Task: estimate the r2SCAN+D3(BJ) result for Ga₂Al₃As₅ [I-4m2] (under biaxial strain of +1.6% in the (001) plane).
Answer: hole effective mass m_h* harmonically averaged over directions 0.223 mₑ, strain energy per atom 4.232 meV per atom and average in-plane stress (tensile positive) 1.845 GPa

Q: What does DFT (PBE) give for LiBiZrTiO₆ [Cm]?
A: The hole effective mass m_h* harmonically averaged over directions is 1.864 mₑ.

Task: estimate the DFT (PBE) result for 4H-ZnS [P6₃mc] (under biaxial strain of +0.5% in the (0001) plane).
Answer: hole effective mass m_h* harmonically averaged over directions 0.411 mₑ, strain energy per atom 0.369 meV per atom and average in-plane stress (tensile positive) 0.572 GPa
Experimentally, unstrained ZnS (phase not stated) has a hole mass of 0.59 m_e.

Task: estimate the PBEsol+D3 result for Zn₄TeSe₃ [P-43m] (at 4 gigapascals).
Answer: hole effective mass m_h* harmonically averaged over directions 0.205 mₑ

Q: What does DFT (PBE) give for CsKAgLaCl₆ [F-43m]?
A: The hole effective mass m_h* harmonically averaged over directions is 0.929 mₑ.

Q: What does DFT (PBE) give for CuSn₂SbBr₈ [P4mm]?
A: The hole effective mass m_h* harmonically averaged over directions is 1.268 mₑ.

Task: estimate the GFN1-xTB (tight binding) result for 21R-SiC [R3m].
Answer: hole effective mass m_h* harmonically averaged over directions 0.922 mₑ
In the lab, SiC (6H, P63mc) shows a hole mass of 1 m_e (p-type, Hall measurements).

Task: estimate the DFT (PBE) result for MgLaYO₄ [I4mm] (at the lattice parameters of MgLaScO₄).
Answer: hole effective mass m_h* harmonically averaged over directions 2.329 mₑ

Q: What does DFT-LDA give for Al₂BiPO₈ [P222] (remark: doubtful)?
A: The hole effective mass m_h* harmonically averaged over directions is 5.023 mₑ.

Q: What does DFT-LDA give for MgZnO₂ [P3m1] (ε_biax = +3% in the (0001) plane, all other strains zero) (remark: doubtful)?
A: The hole effective mass m_h* harmonically averaged over directions is 0.705 mₑ.

Task: estimate the DFT-LDA result for SnGeSe₂ [Pmc2₁].
Answer: hole effective mass m_h* harmonically averaged over directions 0.323 mₑ

Task: estimate the rev-vdW-DF2 result for W₂Mo₂Se₅Te₃ [P3m1] (uniaxial strain ∥ [11-20]: -1%) (remark: doubtful: the gap is so narrow that the bands may be inverted).
Answer: hole effective mass m_h* harmonically averaged over directions 1.571 mₑ

Q: What does LAK give for InGaAl₂N₄ [P3m1]?
A: The hole effective mass m_h* harmonically averaged over directions is 0.775 mₑ.

Q: What does DFT (PBE) give for GaAl₂As₂P [Cm] (uniaxial strain ∥ [100]: +3.6%)?
A: The hole effective mass m_h* harmonically averaged over directions is 0.211 mₑ, the strain energy per atom is 11.04 meV per atom and the stress along the uniaxial loading direction (positive for tension) is 4.308 GPa.

Task: estimate the RPBE result for Pb2HfTiO6 [Pmm2] (remark: doubtful).
Answer: hole effective mass m_h* harmonically averaged over directions 0.561 mₑ

Task: estimate the mBJ result for MgCdGeSiO6 [R3] (+3% biaxial strain in the (0001) plane, other dimensions held).
Answer: hole effective mass m_h* harmonically averaged over directions 2.610 mₑ

Task: estimate the MS2 result for otavite (CdCO₃) [R-3c] (under biaxial strain of +1.5% in the (0001) plane).
Answer: hole effective mass m_h* harmonically averaged over directions 1.638 mₑ

Q: What does DFT (PBE) give for MgCdSn₂O₆ [R3] (strained +1.8% in shear between [11-20] and [0001])?
A: The hole effective mass m_h* harmonically averaged over directions is 2.387 mₑ, the strain energy per atom is 0.572 meV per atom and the τ_shear is 0.768 GPa.

Task: estimate the DFT (PBEsol) result for Ba₃ZrTi₂O₉ [Pmm2] (uniaxial strain ∥ [010]: -2.4%) (remark: doubtful).
Answer: hole effective mass m_h* harmonically averaged over directions 1.314 mₑ

Q: What does DFT (PBE) give for Y₂InGaS₆ [P-6m2] (remark: doubtful: the gap is so narrow that the bands may be inverted)?
A: The hole effective mass m_h* harmonically averaged over directions is 0.690 mₑ.

Task: estimate the r2SCAN+D3(BJ) result for Tl₄Ga₄S₃Se₅ [P3m1].
Answer: hole effective mass m_h* harmonically averaged over directions 0.335 mₑ

Task: estimate the DFT (PBEsol) result for MgMn₂Se₃ [Cmcm].
Answer: hole effective mass m_h* harmonically averaged over directions 0.305 mₑ and maximum atom-resolved spin moment 4.522 μB

Q: What does DFT (PBE) give for Sc₂Ge₂Te₅ [P-3m1] (at 2 gigapascals)?
A: The hole effective mass m_h* harmonically averaged over directions is 0.455 mₑ.

Task: estimate the DFT-LDA result for Ag3NaS2 [Ibam] (on the lattice of Ag3CuS2).
Answer: hole effective mass m_h* harmonically averaged over directions 0.415 mₑ

Q: What does DFT (PBEsol) give for BaAl₂ZrO₆ [Imm2]?
A: The hole effective mass m_h* harmonically averaged over directions is 1.167 mₑ.

Task: estimate the PW91 result for BaCaTi₂O₆ [Pm].
Answer: hole effective mass m_h* harmonically averaged over directions 1.256 mₑ

Q: What does vdW-DF2 give for Zn3CdSnSiO8 [R3m] (remark: doubtful)?
A: The hole effective mass m_h* harmonically averaged over directions is 1.507 mₑ.

Task: estimate the r2SCAN meta-GGA result for TiSi2O6 [C2].
Answer: hole effective mass m_h* harmonically averaged over directions 2.778 mₑ

Q: What does revPBE+D3(BJ) give for GaAl₂P₃ [P3m1] (at the lattice parameters of GaAl₂As₃)?
A: The hole effective mass m_h* harmonically averaged over directions is 0.262 mₑ.

Task: estimate the SCAN result for RbLiO [P6₃/mmc].
Answer: hole effective mass m_h* harmonically averaged over directions 1.669 mₑ

Q: What does r2SCAN+rVV10 give for Sn₄S₇Se [Pm]?
A: The hole effective mass m_h* harmonically averaged over directions is 0.728 mₑ.

Task: estimate the r2SCAN meta-GGA result for MgCd₃S₂Se₂ [Amm2] (under biaxial strain of +2.4% in the (010) plane).
Answer: hole effective mass m_h* harmonically averaged over directions 0.376 mₑ